Simulation summary

Crystal	Case	Theory	Remark	s-projected atomic spin population (PAW sphere) [electrons]	p-projected spin density integrated over the atomic PAW sphere [electrons]	l = 2 spin population in the atom's PAW augmentation sphere [electrons]
amorphous Ga-Zn oxide (Ga:Zn = 2:1)	Ga atom (neighbours O at 1.84, 1.86 and 1.88 Å; nearest metal Zn at 2.62 Å; 2.4 Å from the defect) with the most spin in its sphere at an O vacancy holding one H (charge 0; as H on metal; the missing O was bonded to 2 Ga and 1 Zn; nearest metals Zn at 1.8 Å, Ga at 1.8 Å, Ga at 2.4 Å, Ga at 3.0 Å and Ga at 3.3 Å)	LAK on r2SCAN geometries	a learned potential made the glass; this form is never the stable one in HSE06	0.091	0.095	0.014